[PBE+D3(BJ)] ordered SnS1.4Se0.6 (space group P3m1, no. 156), P3m1 atomic arrangement with 10% mixed pairs: E_f = -0.5 eV atom⁻¹
[PBE+D4] Li2CdSiSe4 (space group I-4, no. 82) (remark: doubtful): reciprocal of the direction-averaged inverse hole effective mass = 1.149 mₑ
[PBE+U] Tl3MnReO8 (space group Cm, no. 8): V/N = 19 Å³ per atom
[GGA-PBE] HfZr2O6 (space group P-3m1, no. 164), 2 GPa: reciprocal of the direction-averaged inverse hole effective mass = 0.720 mₑ